Relaxed structures from a DFT study of Ru(dmpd)2 adsorbed on Ru(10-15) precovered with 5.9 O per nm²

They can include metastable forms and reference structures, such as a clean host or a free molecule. Learned potentials proposed many of the starting structures, and made any amorphous part.

A slab (C14H22O10Ru101), relaxed in rev-vdW-DF2 with the first 50 atoms held:
147
Lattice="14.2115 0 0 -6.4626 11.9131 0 0 0 25" pbc="T T F"
Ru 7.378 0.919 6
Ru 6.086 3.301 6
Ru 4.793 5.684 6
Ru 3.501 8.067 6
Ru 2.208 10.449 6
Ru 0.273 0.148 6.134
Ru -1.02 2.53 6.134
Ru -2.312 4.913 6.134
Ru -3.605 7.296 6.134
Ru -4.897 9.678 6.134
Ru 4.793 1.058 6.803
Ru 3.501 3.441 6.803
Ru 2.208 5.824 6.803
Ru 0.916 8.206 6.803
Ru -0.377 10.589 6.803
Ru 11.899 0.287 6.937
Ru 10.607 2.67 6.937
Ru 9.314 5.053 6.937
Ru 8.022 7.435 6.937
Ru 6.729 9.818 6.937
Ru 2.208 1.198 7.607
Ru 0.916 3.581 7.607
Ru -0.377 5.963 7.607
Ru -1.669 8.346 7.607
Ru -2.962 10.729 7.607
Ru 9.314 0.427 7.741
Ru 8.022 2.81 7.741
Ru 6.729 5.192 7.741
Ru 5.437 7.575 7.741
Ru 4.144 9.957 7.741
Ru -0.377 1.338 8.411
Ru -1.669 3.72 8.411
Ru -2.962 6.103 8.411
Ru -4.254 8.485 8.411
Ru -5.547 10.868 8.411
Ru 6.729 0.567 8.544
Ru 5.437 2.949 8.544
Ru 4.144 5.332 8.544
Ru 2.852 7.714 8.544
Ru 1.559 10.097 8.544
Ru 11.25 1.477 9.214
Ru 9.957 3.86 9.214
Ru 8.665 6.242 9.214
Ru 7.372 8.625 9.214
Ru 6.08 11.008 9.214
Ru 4.144 0.706 9.348
Ru 2.852 3.089 9.348
Ru 1.559 5.471 9.348
Ru 0.267 7.854 9.348
Ru -1.026 10.237 9.348
Ru 8.673 1.611 9.998
Ru 7.408 4.006 10.029
Ru 6.066 6.38 9.991
Ru 4.789 8.776 10.028
Ru 3.494 11.158 10.004
Ru 1.581 0.844 10.137
Ru 0.281 3.239 10.131
Ru -1.016 5.594 10.108
Ru -2.333 7.991 10.1
Ru -3.597 10.366 10.155
Ru 6.094 1.743 10.818
Ru 4.765 4.142 10.81
Ru 3.496 6.536 10.796
Ru 2.196 8.887 10.803
Ru 0.902 11.302 10.815
Ru 13.17 0.991 10.91
Ru 11.92 3.383 10.925
Ru 9.287 8.125 10.94
Ru 8.016 10.491 10.931
Ru 10.588 5.723 10.987
Ru 3.465 1.887 11.613
Ru 2.184 4.248 11.611
Ru 0.926 6.652 11.636
Ru -0.394 9.05 11.624
Ru 8.008 5.885 11.721
Ru 6.684 8.272 11.726
Ru 5.412 10.645 11.732
Ru -1.696 11.435 11.664
Ru 10.662 1.104 11.813
Ru 9.322 3.546 11.754
Ru -0.299 4.509 12.345
Ru -1.671 6.777 12.312
Ru -4.158 11.607 12.349
Ru 0.973 2.065 12.372
Ru -3.005 9.153 12.431
Ru 7.909 1.214 12.548
Ru 6.685 3.689 12.471
Ru 5.433 6.027 12.476
Ru 2.833 10.737 12.451
Ru 4.103 8.399 12.563
O 9.525 2.114 13.175
Ru 12.629 2.215 13.197
Ru 11.321 4.606 13.193
Ru 8.604 9.263 13.209
Ru 7.369 11.717 13.167
Ru 5.498 1.391 13.306
Ru 4.134 3.787 13.337
Ru 2.819 6.186 13.316
Ru 9.921 6.832 13.255
O -1.33 8.445 13.313
Ru 1.639 8.495 13.323
Ru 0.295 11.043 13.292
O 11.873 0.383 13.486
H 7.852 4.255 13.945
O -5.152 11.081 13.943
O -1.16 3.964 14.011
O 0.127 1.569 14.116
Ru 7.199 7.091 14.146
O -3.938 8.606 14.129
O 4.72 2.413 14.632
O 3.205 4.868 14.612
C 7.242 4.93 14.631
O 0.803 9.79 14.553
H 6.874 9.98 14.745
C 4.237 8.547 14.774
H 3.336 10.525 14.898
H 5.104 10.592 14.876
C 2.902 7.926 15.034
H 9.62 3.573 15.061
C 10.585 4.076 15.147
H 6.373 4.446 15.091
C 7.4 9.142 15.238
C 4.257 10.002 15.23
C 10.623 5.489 15.33
C 9.379 6.258 15.296
C 5.362 7.684 15.255
H 2.956 6.901 15.442
H 11.368 3.485 15.631
C 8.056 5.645 15.572
H 4.984 6.767 15.732
H -2.307 7.202 15.731
H 2.251 8.485 15.726
H -1.463 5.624 15.773
H 8.258 9.466 15.839
H 9.498 7.177 15.894
C 6.548 8.192 15.905
C -2.403 6.142 16.007
H 4.242 10.046 16.337
C 7.815 5.306 17.026
H -2.556 6.089 17.1
H 8.313 4.335 17.202
H 6.751 5.165 17.262
C 6.712 8.05 17.394
H 8.263 6.023 17.723
H 7.764 8.064 17.713
H 6.2 7.174 17.805
H 6.234 8.941 17.84

A slab (C14H22O10Ru101), relaxed in rev-vdW-DF2 with the first 50 atoms held:
147
Lattice="14.2115 0 0 -6.4626 11.9131 0 0 0 25" pbc="T T F"
Ru 7.378 0.919 6
Ru 6.086 3.301 6
Ru 4.793 5.684 6
Ru 3.501 8.067 6
Ru 2.208 10.449 6
Ru 0.273 0.148 6.134
Ru -1.02 2.53 6.134
Ru -2.312 4.913 6.134
Ru -3.605 7.296 6.134
Ru -4.897 9.678 6.134
Ru 4.793 1.058 6.803
Ru 3.501 3.441 6.803
Ru 2.208 5.824 6.803
Ru 0.916 8.206 6.803
Ru -0.377 10.589 6.803
Ru 11.899 0.287 6.937
Ru 10.607 2.67 6.937
Ru 9.314 5.053 6.937
Ru 8.022 7.435 6.937
Ru 6.729 9.818 6.937
Ru 2.208 1.198 7.607
Ru 0.916 3.581 7.607
Ru -0.377 5.963 7.607
Ru -1.669 8.346 7.607
Ru -2.962 10.729 7.607
Ru 9.314 0.427 7.741
Ru 8.022 2.81 7.741
Ru 6.729 5.192 7.741
Ru 5.437 7.575 7.741
Ru 4.144 9.957 7.741
Ru -0.377 1.338 8.411
Ru -1.669 3.72 8.411
Ru -2.962 6.103 8.411
Ru -4.254 8.485 8.411
Ru -5.547 10.868 8.411
Ru 6.729 0.567 8.544
Ru 5.437 2.949 8.544
Ru 4.144 5.332 8.544
Ru 2.852 7.714 8.544
Ru 1.559 10.097 8.544
Ru 11.25 1.477 9.214
Ru 9.957 3.86 9.214
Ru 8.665 6.242 9.214
Ru 7.372 8.625 9.214
Ru 6.08 11.008 9.214
Ru 4.144 0.706 9.348
Ru 2.852 3.089 9.348
Ru 1.559 5.471 9.348
Ru 0.267 7.854 9.348
Ru -1.026 10.237 9.348
Ru 8.651 1.609 9.985
Ru 7.405 4.008 10.028
Ru 6.066 6.381 9.99
Ru 4.781 8.766 10.002
Ru 3.51 11.161 10.016
Ru 1.584 0.842 10.132
Ru 0.281 3.241 10.128
Ru -1.017 5.6 10.103
Ru -2.338 7.986 10.097
Ru -3.589 10.365 10.155
Ru 6.082 1.754 10.817
Ru 4.769 4.143 10.797
Ru 3.491 6.535 10.795
Ru 2.201 8.893 10.798
Ru 0.898 11.28 10.819
Ru 13.154 0.982 10.929
Ru 11.908 3.378 10.921
Ru 9.288 8.127 10.939
Ru 8.017 10.492 10.928
Ru 10.592 5.725 10.986
Ru 3.475 1.886 11.627
Ru 2.179 4.258 11.602
Ru 0.927 6.645 11.644
Ru -0.385 9.06 11.634
Ru -1.696 11.435 11.627
Ru 8.009 5.885 11.723
Ru 6.682 8.279 11.731
Ru 5.427 10.66 11.723
Ru 10.656 1.092 11.765
Ru 9.322 3.546 11.754
Ru -0.339 4.491 12.35
Ru -1.667 6.775 12.315
Ru 0.96 2.054 12.35
Ru -3.001 9.155 12.428
Ru -4.16 11.595 12.352
Ru 7.95 1.222 12.508
Ru 6.684 3.68 12.481
Ru 5.432 6.028 12.47
Ru 4.115 8.41 12.549
Ru 2.834 10.761 12.46
Ru 7.393 11.732 13.132
O 9.584 2.083 13.159
Ru 12.647 2.199 13.157
Ru 11.319 4.602 13.199
Ru 8.607 9.277 13.21
Ru 4.15 3.764 13.327
Ru 2.833 6.198 13.312
Ru 9.922 6.827 13.252
O -1.33 8.452 13.311
Ru 1.652 8.525 13.321
Ru 0.318 11.028 13.349
Ru 5.487 1.451 13.358
H 7.864 4.259 13.93
O -1.178 3.977 14.05
O -5.118 11.072 13.976
O 0.068 1.527 14.074
Ru 7.231 7.09 14.136
O -3.932 8.594 14.121
O 3.212 4.892 14.599
C 7.243 4.923 14.62
O 0.877 9.706 14.613
O 6.121 0.26 14.735
O 4.707 2.573 14.716
C 4.28 8.579 14.747
H 6.925 10.001 14.747
H 5.14 10.626 14.74
H 3.373 10.553 14.896
C 2.948 7.954 15.031
H 9.604 3.559 15.057
C 10.571 4.057 15.147
H 6.37 4.437 15.069
C 5.399 7.712 15.232
C 7.447 9.153 15.232
C 4.319 10.044 15.176
C 10.616 5.469 15.332
C 9.372 6.245 15.294
H 3.018 6.933 15.442
H 11.352 3.461 15.628
C 8.051 5.628 15.57
H 5.012 6.796 15.706
H -2.314 7.179 15.741
H 2.306 8.514 15.726
H -1.475 5.599 15.792
H 8.306 9.464 15.84
H 9.496 7.158 15.9
C 6.583 8.207 15.89
C -2.414 6.12 16.017
H 4.384 10.118 16.28
C 7.799 5.287 17.021
H -2.578 6.071 17.109
H 8.285 4.311 17.201
H 6.732 5.155 17.248
C 6.737 8.055 17.379
H 8.249 6 17.721
H 7.787 8.054 17.704
H 6.211 7.182 17.78
H 6.267 8.948 17.828

A slab (C14H22O10Ru101), relaxed in rev-vdW-DF2 with the first 50 atoms held:
147
Lattice="14.2115 0 0 -6.4626 11.9131 0 0 0 25" pbc="T T F"
Ru 7.378 0.919 6
Ru 6.086 3.301 6
Ru 4.793 5.684 6
Ru 3.501 8.067 6
Ru 2.208 10.449 6
Ru 0.273 0.148 6.134
Ru -1.02 2.53 6.134
Ru -2.312 4.913 6.134
Ru -3.605 7.296 6.134
Ru -4.897 9.678 6.134
Ru 4.793 1.058 6.803
Ru 3.501 3.441 6.803
Ru 2.208 5.824 6.803
Ru 0.916 8.206 6.803
Ru -0.377 10.589 6.803
Ru 11.899 0.287 6.937
Ru 10.607 2.67 6.937
Ru 9.314 5.053 6.937
Ru 8.022 7.435 6.937
Ru 6.729 9.818 6.937
Ru 2.208 1.198 7.607
Ru 0.916 3.581 7.607
Ru -0.377 5.963 7.607
Ru -1.669 8.346 7.607
Ru -2.962 10.729 7.607
Ru 9.314 0.427 7.741
Ru 8.022 2.81 7.741
Ru 6.729 5.192 7.741
Ru 5.437 7.575 7.741
Ru 4.144 9.957 7.741
Ru -0.377 1.338 8.411
Ru -1.669 3.72 8.411
Ru -2.962 6.103 8.411
Ru -4.254 8.485 8.411
Ru -5.547 10.868 8.411
Ru 6.729 0.567 8.544
Ru 5.437 2.949 8.544
Ru 4.144 5.332 8.544
Ru 2.852 7.714 8.544
Ru 1.559 10.097 8.544
Ru 11.25 1.477 9.214
Ru 9.957 3.86 9.214
Ru 8.665 6.242 9.214
Ru 7.372 8.625 9.214
Ru 6.08 11.008 9.214
Ru 4.144 0.706 9.348
Ru 2.852 3.089 9.348
Ru 1.559 5.471 9.348
Ru 0.267 7.854 9.348
Ru -1.026 10.237 9.348
Ru 8.653 1.612 9.978
Ru 7.408 4.011 10.029
Ru 6.066 6.387 9.983
Ru 4.782 8.765 10.022
Ru 3.503 11.159 10.01
Ru 1.556 0.839 10.098
Ru -1.015 5.599 10.115
Ru -2.334 7.995 10.111
Ru -3.587 10.352 10.143
Ru 0.289 3.23 10.158
Ru 6.068 1.751 10.829
Ru 4.76 4.136 10.812
Ru 3.486 6.53 10.795
Ru 2.204 8.89 10.813
Ru 0.888 11.281 10.83
Ru 13.156 0.985 10.919
Ru 11.896 3.388 10.912
Ru 9.299 8.119 10.911
Ru 10.594 5.741 10.998
Ru 8.022 10.491 10.952
Ru 2.181 4.288 11.604
Ru -1.668 11.418 11.612
Ru 3.53 1.917 11.656
Ru 8.024 5.884 11.713
Ru 0.934 6.632 11.653
Ru 6.695 8.288 11.73
Ru -0.381 9.057 11.653
Ru 5.407 10.645 11.698
Ru 10.662 1.095 11.754
Ru 9.33 3.549 11.752
Ru -1.68 6.773 12.337
Ru -4.235 11.537 12.328
Ru 0.904 2.012 12.431
Ru -0.352 4.477 12.361
Ru 7.967 1.232 12.498
Ru 6.698 3.693 12.478
Ru 5.441 6.039 12.464
Ru -3.085 9.214 12.459
Ru 2.836 10.783 12.451
Ru 4.123 8.431 12.688
Ru 12.626 2.198 13.149
Ru 7.36 11.649 13.129
O 9.604 2.086 13.158
Ru 11.301 4.616 13.214
Ru 8.547 9.373 13.225
O 2.57 1.312 13.312
Ru 2.869 6.196 13.298
Ru 9.882 6.853 13.276
O -1.415 8.475 13.29
Ru 1.616 8.534 13.298
Ru 5.567 1.479 13.388
Ru 4.207 3.822 13.353
Ru 0.315 11.047 13.366
Ru 7.293 6.991 14.031
O -0.027 1.432 14.123
O -1.194 3.978 14.063
H 7.882 4.211 14.068
O -4.027 8.663 14.156
O 3.219 4.941 14.619
O 0.804 9.596 14.588
H 5.017 11.198 14.602
O 4.843 2.658 14.729
C 7.275 4.92 14.707
O 6.238 0.302 14.769
C 4.79 8.997 14.756
C 3.663 8.088 14.851
H 6.85 11.101 14.906
C 7.73 10.377 14.967
H 3.378 10.634 14.968
H 9.578 3.551 15.079
H 6.369 4.472 15.127
C 4.453 10.43 15.148
C 10.544 4.049 15.167
H 3.885 7.092 15.256
C 6.069 8.413 15.27
H 2.758 8.518 15.305
C 10.592 5.456 15.368
C 9.369 6.262 15.354
H -5.683 10.855 15.547
H 11.331 3.45 15.636
C 8.018 5.717 15.639
C 7.277 9.118 15.553
H -2.299 7.147 15.739
H -1.491 5.552 15.814
H 9.543 7.18 15.926
C -2.419 6.095 16.035
H 5.857 7.643 16.03
H 4.624 10.577 16.232
H 9.096 8.905 16.733
C 8.003 8.85 16.848
C 7.618 5.561 17.095
H -2.579 6.07 17.129
H 6.55 5.775 17.263
H 7.717 7.906 17.311
H 7.777 4.507 17.381
H 7.723 9.661 17.544
H 8.224 6.168 17.778

A slab (C14H22O10Ru101), relaxed in rev-vdW-DF2 with the first 50 atoms held:
147
Lattice="14.2115 0 0 -6.4626 11.9131 0 0 0 25" pbc="T T F"
Ru 7.378 0.919 6
Ru 6.086 3.301 6
Ru 4.793 5.684 6
Ru 3.501 8.067 6
Ru 2.208 10.449 6
Ru 0.273 0.148 6.134
Ru -1.02 2.53 6.134
Ru -2.312 4.913 6.134
Ru -3.605 7.296 6.134
Ru -4.897 9.678 6.134
Ru 4.793 1.058 6.803
Ru 3.501 3.441 6.803
Ru 2.208 5.824 6.803
Ru 0.916 8.206 6.803
Ru -0.377 10.589 6.803
Ru 11.899 0.287 6.937
Ru 10.607 2.67 6.937
Ru 9.314 5.053 6.937
Ru 8.022 7.435 6.937
Ru 6.729 9.818 6.937
Ru 2.208 1.198 7.607
Ru 0.916 3.581 7.607
Ru -0.377 5.963 7.607
Ru -1.669 8.346 7.607
Ru -2.962 10.729 7.607
Ru 9.314 0.427 7.741
Ru 8.022 2.81 7.741
Ru 6.729 5.192 7.741
Ru 5.437 7.575 7.741
Ru 4.144 9.957 7.741
Ru -0.377 1.338 8.411
Ru -1.669 3.72 8.411
Ru -2.962 6.103 8.411
Ru -4.254 8.485 8.411
Ru -5.547 10.868 8.411
Ru 6.729 0.567 8.544
Ru 5.437 2.949 8.544
Ru 4.144 5.332 8.544
Ru 2.852 7.714 8.544
Ru 1.559 10.097 8.544
Ru 11.25 1.477 9.214
Ru 9.957 3.86 9.214
Ru 8.665 6.242 9.214
Ru 7.372 8.625 9.214
Ru 6.08 11.008 9.214
Ru 4.144 0.706 9.348
Ru 2.852 3.089 9.348
Ru 1.559 5.471 9.348
Ru 0.267 7.854 9.348
Ru -1.026 10.237 9.348
Ru 8.655 1.61 9.979
Ru 7.405 4.01 10.028
Ru 6.071 6.386 9.986
Ru 4.78 8.766 9.999
Ru 3.513 11.16 10.014
Ru 1.559 0.831 10.113
Ru -1.014 5.598 10.107
Ru -2.336 7.989 10.101
Ru 0.282 3.233 10.156
Ru -3.59 10.369 10.174
Ru 6.065 1.761 10.822
Ru 4.775 4.133 10.789
Ru 3.486 6.533 10.8
Ru 2.199 8.895 10.796
Ru 0.887 11.277 10.839
Ru 13.157 0.983 10.93
Ru 11.903 3.386 10.912
Ru 9.288 8.125 10.932
Ru 8.017 10.491 10.93
Ru 10.596 5.727 10.985
Ru 3.528 1.911 11.641
Ru 2.176 4.277 11.603
Ru 0.927 6.64 11.647
Ru -0.389 9.07 11.643
Ru -1.676 11.42 11.603
Ru 8.011 5.892 11.72
Ru 6.685 8.277 11.728
Ru 5.414 10.649 11.725
Ru 10.652 1.089 11.758
Ru 9.329 3.547 11.754
Ru -1.668 6.779 12.315
Ru 0.916 2.061 12.446
Ru -0.329 4.482 12.361
Ru -3.015 9.162 12.438
Ru -4.196 11.548 12.413
Ru 7.959 1.234 12.499
Ru 6.685 3.683 12.507
Ru 5.446 6.042 12.454
Ru 2.842 10.769 12.46
Ru 4.113 8.409 12.55
Ru 12.622 2.19 13.147
O 9.6 2.081 13.159
Ru 11.317 4.605 13.201
Ru 8.606 9.275 13.209
Ru 7.347 11.707 13.155
O 2.613 1.426 13.334
Ru 5.507 1.52 13.321
Ru 4.214 3.795 13.29
Ru 2.815 6.221 13.319
Ru 9.921 6.834 13.253
O -1.343 8.456 13.312
Ru 1.646 8.512 13.324
Ru 0.344 11.004 13.37
O -1.184 3.975 14.048
H 7.856 4.255 13.966
O -5.203 11.027 14.046
Ru 7.206 7.084 14.144
O -3.933 8.597 14.133
O -0.054 1.481 14.152
O 3.287 4.788 14.554
C 7.258 4.951 14.646
O 0.859 9.689 14.624
O 5.986 0.347 14.657
H 6.868 9.982 14.746
C 4.268 8.54 14.754
H 5.095 10.601 14.793
H 3.329 10.496 14.929
C 2.942 7.893 15.014
H 9.601 3.56 15.06
H 6.389 4.483 15.12
C 10.576 4.042 15.152
C 7.409 9.148 15.232
C 4.28 9.999 15.21
C 10.645 5.451 15.345
C 9.421 6.249 15.294
C 5.389 7.68 15.252
H 3.026 6.863 15.416
H 11.35 3.429 15.623
C 8.088 5.662 15.578
H 5.007 6.768 15.738
H -2.252 7.138 15.739
H 2.285 8.417 15.723
H -1.444 5.542 15.807
H 8.263 9.482 15.832
H 9.555 7.17 15.884
C 6.567 8.193 15.904
C -2.373 6.083 16.025
H 4.336 10.053 16.316
C 7.862 5.328 17.035
H -2.54 6.048 17.117
H 8.365 4.359 17.212
H 6.801 5.187 17.284
C 6.731 8.058 17.393
H 8.315 6.05 17.724
H 7.782 8.08 17.714
H 6.224 7.179 17.806
H 6.246 8.947 17.835

A slab (O10Ru100), relaxed in rev-vdW-DF2 with the first 50 atoms held:
110
Lattice="14.2115 0 0 -6.4626 11.9131 0 0 0 25" pbc="T T F"
Ru 7.378 0.919 6
Ru 6.086 3.301 6
Ru 4.793 5.684 6
Ru 3.501 8.067 6
Ru 2.208 10.449 6
Ru 0.273 0.148 6.134
Ru -1.02 2.53 6.134
Ru -2.312 4.913 6.134
Ru -3.605 7.296 6.134
Ru -4.897 9.678 6.134
Ru 4.793 1.058 6.803
Ru 3.501 3.441 6.803
Ru 2.208 5.824 6.803
Ru 0.916 8.206 6.803
Ru -0.377 10.589 6.803
Ru 11.899 0.287 6.937
Ru 10.607 2.67 6.937
Ru 9.314 5.053 6.937
Ru 8.022 7.435 6.937
Ru 6.729 9.818 6.937
Ru 2.208 1.198 7.607
Ru 0.916 3.581 7.607
Ru -0.377 5.963 7.607
Ru -1.669 8.346 7.607
Ru -2.962 10.729 7.607
Ru 9.314 0.427 7.741
Ru 8.022 2.81 7.741
Ru 6.729 5.192 7.741
Ru 5.437 7.575 7.741
Ru 4.144 9.957 7.741
Ru -0.377 1.338 8.411
Ru -1.669 3.72 8.411
Ru -2.962 6.103 8.411
Ru -4.254 8.485 8.411
Ru -5.547 10.868 8.411
Ru 6.729 0.567 8.544
Ru 5.437 2.949 8.544
Ru 4.144 5.332 8.544
Ru 2.852 7.714 8.544
Ru 1.559 10.097 8.544
Ru 11.25 1.477 9.214
Ru 9.957 3.86 9.214
Ru 8.665 6.242 9.214
Ru 7.372 8.625 9.214
Ru 6.08 11.008 9.214
Ru 4.144 0.706 9.348
Ru 2.852 3.089 9.348
Ru 1.559 5.471 9.348
Ru 0.267 7.854 9.348
Ru -1.026 10.237 9.348
Ru 8.672 1.615 9.999
Ru 7.394 4.002 10.03
Ru 6.079 6.39 10.002
Ru 4.808 8.788 10.027
Ru 3.496 11.16 10.001
Ru 1.58 0.846 10.143
Ru 0.278 3.24 10.141
Ru -1.011 5.598 10.123
Ru -2.324 7.998 10.11
Ru -3.6 10.368 10.162
Ru 6.087 1.741 10.809
Ru 4.765 4.135 10.824
Ru 3.495 6.54 10.792
Ru 2.198 8.882 10.8
Ru 0.892 11.293 10.818
Ru 13.174 0.986 10.92
Ru 11.908 3.371 10.918
Ru 10.582 5.722 10.93
Ru 9.284 8.112 10.922
Ru 8.006 10.523 10.915
Ru 3.46 1.885 11.621
Ru 2.18 4.254 11.617
Ru -0.368 9.049 11.617
Ru 7.971 5.862 11.739
Ru 0.929 6.641 11.661
Ru 6.697 8.257 11.748
Ru -1.694 11.433 11.675
Ru 10.636 1.124 11.802
Ru 9.293 3.559 11.76
Ru 5.421 10.662 11.778
Ru -1.682 6.748 12.345
Ru 0.975 2.066 12.385
Ru -0.32 4.487 12.367
Ru -2.993 9.155 12.422
Ru 2.841 10.735 12.438
Ru -4.177 11.595 12.369
Ru 7.926 1.224 12.54
Ru 6.662 3.69 12.461
Ru 5.437 6.016 12.454
Ru 4.097 8.39 12.487
Ru 11.267 4.663 13.126
Ru 9.92 6.777 13.147
Ru 8.617 9.314 13.118
O 9.531 2.159 13.193
Ru 12.586 2.184 13.203
Ru 7.387 11.677 13.193
Ru 5.511 1.381 13.309
Ru 2.885 6.257 13.298
O -1.333 8.437 13.278
Ru 1.689 8.533 13.304
Ru 0.317 11.052 13.31
O 11.881 0.25 13.442
Ru 4.174 3.81 13.376
O -1.302 3.954 14.011
O -5.153 11.065 14.009
O 0.104 1.573 14.097
O -4.036 8.485 14.055
O 0.917 9.746 14.539
O 4.745 2.421 14.619
O 3.312 5.043 14.611
